Computed values

At the PBEsol+SOC level, Ru2AlB2 (Cmmm) (cell parameters taken from Fe2AlB2) shows a density of states within about 0.2 eV of the Fermi level of 0.505 states/eV per atom.